Computed values

When the Al₃InP₄(110) surface (space group P4̄3m) (outermost layer P, subsurface 2 Al, from the bulk band edges) is calculated with r2SCAN meta-GGA, the electron affinity χ is 3.84 eV.
We ran r²SCAN+rVV10 with HSE06 band edges on interstitial H in L-SbOF (space group Pnma) and found that its (+1/-1) transition level above the valence band is 2.45 eV and its (+1/-1) transition level below the conduction band is 1.73 eV.
We ran r²SCAN with HSE06 band edges on Si_Al in Al₇N₈Y (space group Cm) (4b lattice site, (x, y, z) = (0.25, 0.26, 0.51), growth limit where this defect forms most easily) (remark: further charges may be stable) and found that its defect formation enthalpy with the Fermi energy at midgap is -0.44 eV.
We ran HSE06 hybrid DFT on Hf2Se3S (space group Pmn21) and found that its computed E_g (1L) is 1.36 eV.
When MgTe (space group R-3m) is calculated with HSE06 hybrid DFT, the computed E_g (1L) is 3.77 eV.
We ran r2SCAN meta-GGA on the Ca₃InMg(010) surface (space group Cmcm) (outermost layer 2 Ca, subsurface MgIn) and found that its displacement of surface calcium atoms away from the middle of the slab is -0.05 Å.
When the OV(101) surface (space group Pmmn) (outermost layer OV, subsurface OV, from the bulk band edges) is calculated with r²SCAN+U, the ionization potential is 2.22 eV.
When the (001) surface of Ca2CoWO6 (space group P21/c) (ending in 2 O over CoW, from the bulk band edges) is calculated with r²SCAN+U, the electron affinity χ is 3.22 eV.
When the (110) surface of ZrFe4Al8 (space group I4/mmm) (ending in 2 Fe over 2 Al and, on the other side, ending in 2 Al over 2 Al and ZrFe2) is calculated with r2SCAN meta-GGA, the average surface energy is 2.09 J m⁻² and the half the trace of the mean surface stress tensor (tensile positive) is 1.0 N/m.
When Mg_Ga in α-Ga₄GeO₈ (on the 4i (0.24, 0, 0.64) site) is calculated with r²SCAN with HSE06 band edges (remark: further charges may be stable), the ZPL position for electron capture by a center of charge 0 is 2.84 eV, the reorganisation energy λ for electron capture by a centre of charge 0 is 1.17 eV, the mean energy of the phonons coupled to electron capture by a center of charge 0 is 60 meV, the S (Huang–Rhys, lower bound) for e⁻ capture at q = 0 is 19.6, the classical nonradiative multiphonon (NMP) barrier for electron capture in charge state 0 is 0.60 eV and the PL peak position for radiative electron capture by the 0 charge state is 1.67 eV.
When the Cr₂Si₂Y(001) surface (space group I4/mmm) (outermost layer Y, subsurface Si) is calculated with r2SCAN meta-GGA, the workfunction is 2.81 eV.
We ran r2SCAN meta-GGA on the (100) surface of Cu3Sn(PO4)4 (space group Pm) (ending in 3 O over O, from the bulk band edges) and found that its ionization potential is 7.54 eV.
When Sᵢ in AcBi₃S₆ (space group P2₁/m) (at the defect's most favorable μ limit) is calculated with r²SCAN+rVV10 with HSE06 band edges (remark: further charges may be stable), the defect formation energy ΔH_D,q (q = -2, E_F = E_V) is 4.32 eV.
When the alpha-Bi(0001) surface (outermost layer Bi, subsurface Bi) is calculated with r²SCAN+rVV10, the workfunction is 4.12 eV. Experimentally, Bi (R-3m) has a work function of 4.22 eV (photoelectric).
We ran HSE06 hybrid DFT on the (010) surface of Ta2Pt3S8 (space group Pbam) (ending in S over Pt and S, from the bulk band edges) and found that its ionization potential is 6.10 eV.
When the CGaNbTa(101̄1) surface (space group P6₃mc) (outermost layer Nb, subsurface C) is calculated with r2SCAN meta-GGA, the workfunction is 3.54 eV.